Ta6Mo5Pt in Immm, no. 71
functional: DFT (r2SCAN)
Vzz at the Pt nucleus: 4.97 ×10²¹ V/m²
EFG asymmetry parameter η at the Pt site: 0.28